First-principles data

## Si substituting for Al at the non-ground-state (metastable) Σ5 (310)[001] symmetric tilt boundary in θ-CuAl2, substituting on the most compressed Al site, one solute atom per 0.91 nm²
r2SCAN results
remark: not checked against measurements
solute segregation energy, referenced to a substitutional site in bulk CuAl2 (negative values favour segregation): -0.05 eV